First-principles data

crystal & symmetry & case & method & result \\
\hline
tetragonal Mo2Si & #140 & chromium at the molybdenum position (Cr_Mo), 1/16 substitution & DFT-PBEsol & electronic density of states near the Fermi level (within about 0.4 eV) 0.761 states/eV per atom \\
CrP4 & C2/c & - & DFT-PBEsol & mean atomic volume 14.5 Å^3/atom \\